- ordered In1.5Ga0.5O3 (Ia-3, #206): an optimally tuned hybrid with spin-orbit coupling computed band gap E_g 3.30 eV